Calculated properties

At the PET-OMAD-S+D3(BJ) (machine-learned potential) level, SnPtS4 (space group #10) shows a bulk modulus of 60 GPa.
According to DFT-PBE, CdMgZn2Se2Te2 (space group Cmm2) has a bulk modulus of 44 GPa.
At the MACE-MPA-0+D3(BJ) (machine-learned potential) level, H5As2PO10 (space group P-1) shows a bulk modulus of 30 GPa.
According to MACE-MPA-0 (machine-learned potential), In3Al3N4P2 (space group #156) has a bulk modulus of 109 GPa.
According to SevenNet-l3i5+D3(BJ) (machine-learned potential), InGaSe2 (space group #186) has a bulk modulus of 31 GPa.
According to GFN1-xTB (tight binding), Al4As3P (space group #221) has a bulk modulus of 92 GPa.
According to PET-OMat-S (machine-learned potential), Ti3MoAl8 (space group #44) has a bulk modulus of 112 GPa.
According to SevenNet-0 (machine-learned potential), MgCdZn2O4 (space group #6) has a bulk modulus of 116 GPa.
At the PET-OMAD-S (machine-learned potential) level, Ga3Al3Sb5P (space group Cm) shows a bulk modulus of 53 GPa.
According to SevenNet-l3i5 (machine-learned potential), TiIrO4 (space group #65) has a bulk modulus of 233 GPa.
At the PET-MAD-S 1.6 (machine-learned potential) level, TiPtSi2 (space group #31) shows a bulk modulus of 158 GPa.
At the GFN1-xTB (tight binding) level, Ge3Si11 (space group #44) shows a bulk modulus of 82 GPa.
At the DFT (LDA) level, Li4Zn4AsP3 (space group #215) shows a bulk modulus of 76 GPa.
According to DFT (r2SCAN), Sr3GaN3 (space group #176) has a bulk modulus of 67 GPa.
At the PET-OMat-S (machine-learned potential) level, NiPt3As8 (space group R-3) shows a bulk modulus of 131 GPa.
According to r2SCAN+D3(BJ), AlSb (space group F-43m) has a bulk modulus of 58 GPa. As measured, it has a bulk modulus of 56 GPa.